Computed values

At the HSE06 level, V5Se2S2 [C2/m] (remark: doubtful: it includes the strain energy of another functional's geometry) shows a ΔE_mix vs. I4/m V5Se4 and I4/m V5S4 of -2.827 meV atom⁻¹.